Simulation summary

According to LDA, Cu3Co4Si (I4/mmm) has a ΔHf of -0.02 eV atom⁻¹.

At the TASK level, silver aluminum sulfide (AgAlS2) (R3m) shows an effective mass of electrons of 0.26 m0.

According to GW (G0W0 from r2SCAN), Ga7AlTeSe7 (P3m1) has a calculated minimum direct band gap of 1.892 eV.

According to HSE06, Cs2CuAuCl2Br4 (I4/mmm) (-2% [100] uniaxial strain) has a V/N of 33.4 Å^3/atom.

At the PBEsol level, TaNbAu8Ag2 (P4/mmm) shows an electronic DOS in a window of about ±0.4 eV centered on the Fermi energy of 0.465 states/eV per atom.

At the HSE06+D3(BJ) level, Hf2TiTe6 (C2/m) shows an electronic DOS in a window of about ±0.2 eV centered on the Fermi energy of 0.138 states/eV per atom.

At the PBEsol level, CoAl6Ge2 (P-6) (-4.5% uniaxial strain along [11-20]) shows an electronic DOS in a window of about ±0.2 eV centered on the Fermi energy of 0.396 states/eV per atom, an energy difference ΔE with respect to the unstrained lattice of 6.382 meV/atom and a tension-positive uniaxial stress of -2.055 GPa.

At the GFN1-xTB (tight binding) level, Pb3CdSe4 (P4/mmm) (-3% [110] uniaxial strain) shows an energy difference ΔE with respect to the unstrained lattice of 16.66 meV/atom and a tension-positive uniaxial stress of -7.189 GPa.

At the r2SCAN level, La3Au2 (P4/mbm) shows a V/N of 29.3 Å^3/atom.

At the r2SCAN level, MgZr2Mo (P4/mmm) (+1.5% [001] uniaxial strain) shows an average lateral strain of -0.366 %.

According to HSE06, LuCuO2 (R-3m) (-0.8% uniaxial strain along [1-100]) has a V/N of 14.7 Å^3/atom.

According to PBEsol, Ag3PSe4 (Pmn21) (-3% biaxial strain in the (001) plane) has a reciprocal of the direction-averaged inverse hole effective mass of 0.778 m0, an energy difference ΔE with respect to the unstrained lattice of 11.36 meV/atom and an average in-plane normal stress (+ tensile, − compressive) of -2.512 GPa.

At the HSE06 level, Li2MgCdSb2 (P-4m2) (on the lattice of Li2MgCdBi2) shows a calculated minimum direct band gap of 1.304 eV and a reciprocal of the direction-averaged inverse hole effective mass of 0.189 m0.

At the LDA level, Ba2SnGeO6 (P4/mmm) shows a ΔHf of -2.55 eV atom⁻¹.

According to MACE-MPA-0 (machine-learned potential), Pb4Al6O12Te (I-43m) has a V/N of 18.8 Å^3/atom.

At the BEEF-vdW level, ordered Hg0.5Zn0.5Se (Cm) shows a V/N of 27.8 Å^3/atom.